Simulation summary

[PBE0-D3(BJ)/SMD//B3LYP-D4] corner-site Si(OH)-Si bond of a Si10 cluster model of H-terminated Si(111), oxidized in water by a H2O2 + HF mixture, 3 extra explicit H2O, preassociated etchant at 1 mol/L, multistep oxidation (remark: this method missed its lab check; the change with temperature is unreliable): log₁₀(k_TST/s⁻¹) per bond (80 °C, [preassociated etchant] = 1 M) = -2.9
[r2SCAN-D4/SMD//B3LYP-D4] aqueous-phase oxidation of the Ge-Ge bond of Ge(GeH3)3-GeH3 (Ge cluster model) by H2O2 + HF, 3 extra waters included explicitly, relative to the preassociated etchant at 1 M, single-step oxidation path (remark: this method missed its lab check; the change with temperature is unreliable; B3LYP-D4 and ωB97M-V disagree, so the saddle may be misplaced; ωB97M-V's barriers for Ge and SiGe are far above those from measured etch rates): log₁₀(k_TST/s⁻¹) per bond (80 °C, [preassociated etchant] = 1 M) = -3.6
[ωB97M-V/C-PCM//B3LYP-D4] the aqueous oxidation of the Si-Ge bond of SiH(GeH3)(OH)-GeH3 (a cluster model of SiGe) by ClO⁻, 3 further explicit waters, etchant at 1 mol/L, one-step oxidation (remark: this method missed its lab check; the change with temperature is unreliable; only the oxidant's O transfer was searched, and its Cl transfer may be much faster; ωB97M-V's barriers for Ge and SiGe are far above those from measured etch rates): log10 of the per-bond transition state theory rate in s⁻¹ at 80 °C in 1 M etchant = 5.8
[r2SCAN-D4/SMD//B3LYP-D4] the aqueous cleavage of the Si-N bond of SiF3-N(CH3)SiH3 (a cluster model of SiCN) by acid hydrolysis with H3O⁺, 3 further explicit waters, etchant at 1 mol/L, associative path (remark: this method missed its lab check; the change with temperature is unreliable; ωB97M-V's Si-N barriers are far below those from measured etch rates): log10 of the per-bond transition state theory rate in s⁻¹ at 80 °C in 1 M etchant = 3.0, log10 of the per-bond transition state theory rate in s⁻¹ at 160 °C in 1 M etchant = 3.1
[DLPNO-CCSD(T)/CBS//B3LYP-D4 plus ωB97M-V/SMD solvation] the aqueous cleavage of the W-O bond of WO2(OH)-OWO2OH (a cluster model of WO3) by OH⁻, 3 further explicit waters, etchant at 1 mol/L, hydrolysis (remark: this method missed its lab check; the change with temperature is unreliable; the vibrations don't confirm a saddle; the metal has fewer neighbors than in many solids, so may react far more easily than its film; the metal may hold too few waters; ωB97M-V's barriers on metals are below measured ones; forms with a further bridge, which can be much lower, were left out): log10 of the per-bond transition state theory rate in s⁻¹ at 80 °C in 1 M etchant = 5.9
[LC-ωPBE-D3(BJ)/SMD//B3LYP-D4] attack of H3PO4(aq) that breaks the Si–N bond of Si(NH2)2(OH)-NHSiH3 (a cluster representing silicon nitride), explicit solvation by 3 further H2O, 1 mol dm⁻³ etchant, by an associative mechanism (remark: this method missed its lab check; the change with temperature is unreliable; probably overstates the barrier, as another protonated group would leave first; ωB97M-V's Si-N barriers are far below those from measured etch rates): log10 of the per-bond transition state theory rate in s⁻¹ at 80 °C in 1 M etchant = 5.3
[LC-ωPBE-D3(BJ)/SMD//B3LYP-D4] wet-etch step in which aqueous F⁻ breaks the Si-O bond of the SiO2 cluster model SiF3-OSiH3, etchant 1 mol dm⁻³, 1 additional explicit solvent water, associative mechanism (remark: this method missed its lab check; the change with temperature is unreliable; with so few waters the barrier may be far off): log10 of the per-bond transition state theory rate in s⁻¹ at 80 °C in 1 M etchant = 1.8
[r2SCAN-D4/SMD//B3LYP-D4] acid hydrolysis of the Zr–O bond in the ZrO2 cluster model Zr(OH)3-OZr(OH)3 by aqueous H3O⁺, 1 explicit waters beyond the reactants, c(etchant) = 1 mol/L, hydrolysis (remark: this method missed its lab check; the change with temperature is unreliable; a structure keeps a stray imaginary mode; the metal has fewer neighbors than in many solids, so may react far more easily than its film; the metal may hold too few waters; with so few waters the barrier may be far off; ωB97M-V's barriers on metals are below measured ones; forms with a further bridge, which can be much lower, were left out): log10 of the per-bond transition state theory rate in s⁻¹ at 80 °C in 1 M etchant = 5.2, log10 of the per-bond transition state theory rate in s⁻¹ at 160 °C in 1 M etchant = 6.5
[ωB97M-V/C-PCM//B3LYP-D4] OH⁻-induced splitting of the Sn–N bond in the oxidized tin nitride surface model SnF3-NHSn(OH)3 under aqueous conditions, 3 additional explicit water molecules, 1 M etchant, hydrolysis (remark: this method missed its lab check; the change with temperature is unreliable; rough, as its top isn't a saddle; the metal has fewer neighbors than in many solids, so may react far more easily than its film; the metal may hold too few waters; ωB97M-V's barriers on metals are below measured ones; forms with a further bridge, which can be much lower, were left out): log10 of the per-bond transition state theory rate in s⁻¹ at 80 °C in 1 M etchant = -0.7
[r2SCAN-D4/SMD//B3LYP-D4] aqueous cleavage of the Y-O bond of Y(OH)2(H2O)-OSi(OH)3 (a cluster model of a silicate of Y) by water, neat H₂O, hydrolytic route, 3 added explicit H₂O (remark: this method missed its lab check; the change with temperature is unreliable; the metal has fewer neighbors than in many solids, so may react far more easily than its film; the metal may hold too few waters; ωB97M-V's barriers on metals are below measured ones; forms with a further bridge, which can be much lower, were left out): log10 of the Eyring rate constant per bond (s⁻¹) in pure water at 80 °C = 8.9, log10 of the Eyring rate constant per bond (s⁻¹) in pure water at 160 °C = 9.6
[LC-ωPBE-D3(BJ)/SMD//B3LYP-D4] Si(SiH3)3-Br + HF2⁻ (Si-Br cleavage in water, cluster model of halogen-etched Si), explicit solvation by 3 further H2O, 1 mol dm⁻³ etchant, by an associative mechanism (remark: this method missed its lab check; the change with temperature is unreliable; rough, as its top isn't a saddle): log10 of the per-bond transition state theory rate in s⁻¹ at 80 °C in 1 M etchant = 7.7
[ωB97M-V/C-PCM//B3LYP-D4] breaking of the Si-O bond in Si(OH)3-OB(OH)3⁻ (a model cluster for borosilicate glass) by H2PO4⁻ in aqueous solution, explicit solvation by 3 further H2O, 1 mol dm⁻³ etchant, by an associative mechanism (remark: this method missed its lab check; the change with temperature is unreliable; continuum solvation is poor at so high a charge): log10 of the per-bond transition state theory rate in s⁻¹ at 80 °C in 1 M etchant = 3.9, log10 of the per-bond transition state theory rate in s⁻¹ at 160 °C in 1 M etchant = 4.0
[LC-ωPBE-D3(BJ)/SMD//B3LYP-D4] reaction of HF2⁻ with the SiGe oxide model cluster Ge(OH)3-OSiH3 in water that breaks the Ge–O bond, no extra explicit H2O, [etchant] = 1 M, associative mechanism (remark: this method missed its lab check; the change with temperature is unreliable; with so few waters the barrier may be far off): log10 of the per-bond transition state theory rate in s⁻¹ at 80 °C in 1 M etchant = 6.9
[ωB97M-V/C-PCM//B3LYP-D4] the aqueous cleavage of the Si-O bond of Si(OSiH3)(OH)F-OSiH3 (a cluster model of SiO2) by HO2⁻ (keeping its O-O bond), 3 further explicit waters, etchant at 1 mol/L, associative path (remark: this method missed its lab check; the change with temperature is unreliable): log10 of the per-bond transition state theory rate in s⁻¹ at 80 °C in 1 M etchant = 3.5
[r2SCAN-D4/SMD//B3LYP-D4] the aqueous cleavage of the Si-Ge bond of SiF3-Ge(GeH3)3 (a cluster model of SiGe) by water, 3 further explicit waters, in pure water, associative path (remark: this method missed its lab check; the change with temperature is unreliable; ωB97M-V's barriers for Ge and SiGe are far above those from measured etch rates): log10 of the Eyring rate constant per bond (s⁻¹) in pure water at 80 °C = 1.9, log10 of the Eyring rate constant per bond (s⁻¹) in pure water at 160 °C = 2.3
[PBE0-D3(BJ)/SMD//B3LYP-D4] aqueous cleavage of the Si-N bond of SiCl(OH)2-NHSiH3 (a cluster model of nitride with leftover Cl) by HF with HCl, associative mechanism, 3 additional explicit waters, preformed etchant complex at 1 mol/L (remark: this method missed its lab check; the change with temperature is unreliable; ωB97M-V's Si-N barriers are far below those from measured etch rates): log₁₀(k_TST/s⁻¹) per bond (80 °C, [preassociated etchant] = 1 M) = 4.8
[PBE0-D3(BJ)/SMD//B3LYP-D4] aqueous Si(GeH3)(OH)F-GeH3 + HF2⁻ reaction (Si–Ge cleavage, SiGe cluster model), explicit solvation by 3 further H2O, 1 mol dm⁻³ etchant, by an associative mechanism (remark: this method missed its lab check; the change with temperature is unreliable; the vibrations don't confirm a saddle; ωB97M-V's barriers for Ge and SiGe are far above those from measured etch rates): log10 of the per-bond transition state theory rate in s⁻¹ at 80 °C in 1 M etchant = 4.9
[PBE0-D3(BJ)/SMD//B3LYP-D4] aqueous cleavage of the Si-O bond of Si(CH=CH2)(CH3)2-OSiH3 (a cluster model of a silylated oxide or low-k film) by H3PO4, microsolvated by 3 additional H2O, c(etchant) = 1 mol/L, direct path without an adduct (remark: this method missed its lab check; the change with temperature is unreliable): log10 of the per-bond transition state theory rate in s⁻¹ at 80 °C in 1 M etchant = -3.1, log10 of the per-bond transition state theory rate in s⁻¹ at 160 °C in 1 M etchant = -1.9
[ωB97M-V/C-PCM//B3LYP-D4] the aqueous cleavage of the Si-O bond of Si(OH)3-OSi(NH2)3 (a cluster model of silicon oxynitride) by acid hydrolysis with H3O⁺, 3 further explicit waters, etchant at 1 mol/L, associative path (remark: this method missed its lab check; the change with temperature is unreliable): log10 of the per-bond transition state theory rate in s⁻¹ at 80 °C in 1 M etchant = -2.4, log10 of the per-bond transition state theory rate in s⁻¹ at 160 °C in 1 M etchant = 0.6
[r2SCAN-D4/SMD//B3LYP-D4] Si-Si bond oxidation of SiH(OSiH3)2-SiH3 (cluster model of silicon's native oxide) by H2O2 with NH3 in aqueous solution, 3 extra explicit H2O, preassociated etchant at 1 mol/L, multistep oxidation (remark: this method missed its lab check; the change with temperature is unreliable; rough, as its top isn't a saddle): log₁₀(k_TST/s⁻¹) per bond (80 °C, [preassociated etchant] = 1 M) = 3.8
[PBE0-D3(BJ)/SMD//B3LYP-D4] solution-phase oxidation by HO2⁻ of the Si–Ge linkage in Si(GeH3)(SiH3)(OH)–GeH3 (a cluster mimicking SiGe, with water as solvent), explicit solvation by 3 extra waters, 1 molar etchant, oxidation in more than one elementary step (remark: this method missed its lab check; the change with temperature is unreliable; ωB97M-V's barriers for Ge and SiGe are far above those from measured etch rates): log10 of the per-bond transition state theory rate in s⁻¹ at 80 °C in 1 M etchant = 6.4
[LC-ωPBE-D3(BJ)/SMD//B3LYP-D4] the aqueous cleavage of the Ge-Ge bond of GeH2(OH)-GeH3 (a cluster model of germanium) by water (helped by NH3), 3 further explicit waters, etchant at 1 mol/L, associative path (remark: this method missed its lab check; the change with temperature is unreliable; ωB97M-V's barriers for Ge and SiGe are far above those from measured etch rates): log10 of the per-bond transition state theory rate in s⁻¹ at 80 °C in 1 M etchant = -6.4
[r2SCAN-D4/SMD//B3LYP-D4] the aqueous oxidation of the Si-P bond of SiH2(OH)-PH2 (a cluster model of phosphorus-doped silicon) by peracetic acid with HF, 3 further explicit waters, etchant at 1 mol/L, its parts already together, multistep oxidation (remark: this method missed its lab check; the change with temperature is unreliable; a lower path may exist): log₁₀(k_TST/s⁻¹) per bond (80 °C, [preassociated etchant] = 1 M) = 3.6
[r2SCAN-D4/SMD//B3LYP-D4] the aqueous oxidation of the Zn-Se bond of Zn(OH)(H2O)2-SeH (a cluster model of ZnSe) by Br2, 3 further explicit waters, etchant at 1 mol/L, multistep oxidation (remark: this method missed its lab check; the change with temperature is unreliable; the metal has fewer neighbors than in many solids, so may react far more easily than its film; the metal may hold too few waters; ωB97M-V's barriers on metals are below measured ones): log10 of the per-bond transition state theory rate in s⁻¹ at 80 °C in 1 M etchant = 9.2
[LC-ωPBE-D3(BJ)/SMD//B3LYP-D4] the aqueous cleavage of the Si-H bond of SiH2(GeH3)-H (a cluster model of SiGe) by water (helped by H3PO4), 3 further explicit waters, etchant at 1 mol/L, direct path with no adduct (remark: this method missed its lab check; the change with temperature is unreliable): log10 of the per-bond transition state theory rate in s⁻¹ at 80 °C in 1 M etchant = -8.3, log10 of the per-bond transition state theory rate in s⁻¹ at 160 °C in 1 M etchant = -6.2
[r2SCAN-D4/SMD//B3LYP-D4] aqueous-phase Si–F bond cleavage by H2O in a Si(SiH3)3–F cluster representing silicon after halogen etching, associative route in pure H₂O, 2 explicit waters in addition to the reactants (remark: this method missed its lab check; the change with temperature is unreliable): log10 of the Eyring rate constant per bond (s⁻¹) in pure water at 80 °C = 1.4, log10 of the Eyring rate constant per bond (s⁻¹) in pure water at 160 °C = 1.8
[ωB97M-V/C-PCM//B3LYP-D4] aqueous cleavage of the Si-O bond of Si(OH)2-O in the ring Si(OH)2O(SiH2O)2 (a cluster model of strained SiO2) by HF with HCl, associative mechanism, 3 additional explicit waters, preformed etchant complex at 1 mol/L (remark: this method missed its lab check; the change with temperature is unreliable): log₁₀(k_TST/s⁻¹) per bond (80 °C, [preassociated etchant] = 1 M) = 2.0
[r2SCAN-D4/SMD//B3LYP-D4] oxidation of the Si-Si bond of SiH(OH)-Si by peracetic acid with HF in water, on an edge of a ten-atom silicon cage capped with H as on a (100) face (cluster model), 3 extra explicit H2O, preassociated etchant at 1 mol/L, multistep oxidation (remark: this method missed its lab check; the change with temperature is unreliable): log₁₀(k_TST/s⁻¹) per bond (80 °C, [preassociated etchant] = 1 M) = 2.3
[LC-ωPBE-D3(BJ)/SMD//B3LYP-D4] aqueous-phase H3PO4 attack that cleaves the Sn–O bond of the Sn-silicate model cluster SnF3-OSi(OH)3, 3 added explicit waters, c(etchant) = 1 mol/L, via initial addition of the new group to the metal (remark: this method missed its lab check; the change with temperature is unreliable; the metal has fewer neighbors than in many solids, so may react far more easily than its film; the metal may hold too few waters; ωB97M-V's barriers on metals are below measured ones; forms with a further bridge, which can be much lower, were left out): log10 of the per-bond transition state theory rate in s⁻¹ at 80 °C in 1 M etchant = 3.1, log10 of the per-bond transition state theory rate in s⁻¹ at 160 °C in 1 M etchant = 4.8
[PBE0-D3(BJ)/SMD//B3LYP-D4] oxidation of the silicon model compound SiH(SiH3)2–H at the Si–H bond with HO2⁻ in water, explicit solvation by 6 extra waters, 1 molar etchant, oxidation in more than one elementary step (remark: this method missed its lab check; the change with temperature is unreliable): log10 of the per-bond transition state theory rate in s⁻¹ at 80 °C in 1 M etchant = 0.2
[PBE0-D3(BJ)/SMD//B3LYP-D4] aqueous cleavage of the Si-Si bond of SiF3-SiH2PH2 (a cluster model of phosphorus-doped silicon) by F⁻, explicit solvation by 3 further H2O, 1 mol dm⁻³ etchant, by an associative mechanism (remark: this method missed its lab check; the change with temperature is unreliable): log10 of the per-bond transition state theory rate in s⁻¹ at 80 °C in 1 M etchant = 2.8
[PBE0-D3(BJ)/SMD//B3LYP-D4] hydrolytic cleavage of the indium–arsenic bond of the InAs model compound In(OH)2(H2O)-AsH2 by H2O in an aqueous medium, neat H₂O, hydrolytic route, 4 added explicit H₂O (remark: this method missed its lab check; the change with temperature is unreliable; the metal has fewer neighbors than in many solids, so may react far more easily than its film; the metal may hold too few waters; ωB97M-V's barriers on metals are below measured ones): log10 of the Eyring rate constant per bond (s⁻¹) in pure water at 80 °C = -1.0, log10 of the Eyring rate constant per bond (s⁻¹) in pure water at 160 °C = 0.5